DFT results

At the optB86b-vdW level, Sr2Ni6Sn intermetallic [C2/m] (uniaxially strained by +1% along [100]) shows a density of states within about 0.2 eV of the Fermi level of 0.910 states/eV per atom.